Calculated properties

amorphous In-Ga-Zn oxide (In:Ga:Zn = 1:1:4), Zn atom (bonded to 4 O at 1.93 to 2.00 Å), defect-free, quenched sample 2 by r²SCAN with semicore states (remark: such values missed their lab check; a learned potential made the glass) → quadrupole coupling C_Q of ⁶⁷Zn 7.0 MHz